A neutral Zn vacancy defect (site 1 of 3) in Hg2Zn3S3Se2 (R3m, rhombohedral) (40-atom cell, from the pure elements) was studied in r2SCAN meta-GGA (remark: doubtful), where its formation energy equals 2.72 eV.